Within r2SCAN+rVV10, GeMoO$_2$ in P3m1 is found to have a formation energy of -1.3 eV/atom. Within PBEsol, AlCu$_{21}$Ir$_2$ in P2/m is found to have a formation energy of 0.0 eV/atom. Within rVV10, Bi$_4$ScSe$_7$ in P-3m1 is found to have a formation energy of -0.6 eV/atom. S$_3$SeZr$_2$ in Pm was studied in revTPSS (remark: doubtful: it includes the strain energy of another functional's geometry), where its formation energy equals -1.5 eV/atom. neptunium monophosphide (NpP) in Pm-3m was studied in r2SCAN, where its formation energy equals -1.1 eV/atom. Within rVV10, cytosine monohydrate (C4H7N3O2) in P21/c is found to have a formation energy of -0.3 eV/atom. Within HSE06, Pd$_2$PtSn in P4/mmm (remark: doubtful: it includes the strain energy of another functional's geometry) is found to have a formation energy of -0.7 eV/atom. Within AM05, B7N2P5 in I-4m2 (remark: doubtful: it includes the strain energy of another functional's geometry) is found to have a formation energy of -0.3 eV/atom.